Simulation summary

LDA predicts that Zr6ScGa2N3 (C2/m) (remark: doubtful: it includes the strain energy of another functional's geometry) has an E$_{form}$ of -1.22 eV atom⁻¹.
HSE06 gives Pd3AlGa2O6 (C2/m) an E$_{form}$ of -1.62 eV atom⁻¹.
PET-OMat-S (machine-learned potential) predicts that rhombohedral In$_{4}$Al$_{3}$Sb$_{3}$As$_{4}$ (R3m) has an E$_{form}$ of -0.20 eV atom⁻¹.
MACE-MPA-0 (machine-learned potential) predicts that TiCu2Ni2 (I4/mmm) has an E$_{form}$ of -0.04 eV atom⁻¹.
LDA predicts that tetragonal NaAlZrO$_{4}$ (I$\bar{4}$) has an E$_{form}$ of -3.09 eV atom⁻¹.
SevenNet-0 (machine-learned potential) gives tetragonal NiPdIn$_{4}$ (P4/mmm) an E$_{form}$ of -0.29 eV atom⁻¹.
RPA@r2SCAN predicts that CuAl2-type Ta2Ni (I4/mcm) has an E$_{form}$ of -0.21 eV atom⁻¹.
PET-OMat-S (machine-learned potential) gives Rb2TeBr4I2 (I4/m) an E$_{form}$ of -1.11 eV atom⁻¹.
PBEsol predicts that orthorhombic Cd$_{5}$MgS$_{4}$Te$_{2}$ (Pmm2) has an E$_{form}$ of -0.63 eV atom⁻¹.
r2SCAN predicts that Ta4W5 (P-3m1) has an E$_{form}$ of -0.11 eV atom⁻¹.
PBEsol predicts that monoclinic CdMg$_{3}$S$_{2}$Te$_{2}$ (Pm) has an E$_{form}$ of -0.90 eV atom⁻¹.
MACE-MPA-0 (machine-learned potential) predicts that cubic CaAlAg$_{4}$ (F$\bar{4}$3m) has an E$_{form}$ of -0.13 eV atom⁻¹.
HSE06 gives monoclinic Ba$_{4}$Zn$_{5}$Bi (C2/m) an E$_{form}$ of -0.29 eV atom⁻¹.
PET-OMat-S (machine-learned potential) predicts that trigonal YTlGeI$_{6}$ (P312) has an E$_{form}$ of -1.04 eV atom⁻¹.
r2SCAN gives ScNiAs (F-43m) an E$_{form}$ of -1.10 eV atom⁻¹.
PET-OMat-S (machine-learned potential) predicts that tetragonal V$_{7}$Ir (I4/mmm) has an E$_{form}$ of -0.28 eV atom⁻¹.
r2SCAN gives orthorhombic ordered ScSi$_{0.5}$Ge$_{0.5}$ (Amm2) an E$_{form}$ of -0.89 eV atom⁻¹.
PBEsol predicts that CoRh3Si8 (Pm-3m) has an E$_{form}$ of -0.58 eV atom⁻¹.
r2SCAN predicts that TlHBr (Immm) has an E$_{form}$ of -0.68 eV atom⁻¹.
OFR2 predicts that cubic MoNi$_{3}$ (Pm$\bar{3}$n) has an E$_{form}$ of -0.04 eV atom⁻¹.
SG4 predicts that rhombohedral CsRb$_{2}$TlCl$_{6}$ (R3) has an E$_{form}$ of -1.44 eV atom⁻¹.
PBEsol predicts that tetragonal ScAuIn$_{5}$ (P4/mmm) has an E$_{form}$ of -0.24 eV atom⁻¹.
RPA@r2SCAN gives Li3TaO4 (I-42m) an E$_{form}$ of -2.63 eV atom⁻¹.
r2SCAN gives monoclinic Cu$_{2}$CdPbSTe$_{3}$ (Cm) an E$_{form}$ of -0.28 eV atom⁻¹.